DFT results

(110) tetragonal AgBiF4 surface [I41md], 10.8 Å thick | HSE06 hybrid DFT | ionization energy 7.89 eV
(10-10) rhombohedral Ru5Co surface [R32], 8.0 Å thick | HSE06 hybrid DFT | magnetization M 0.84 μB per atom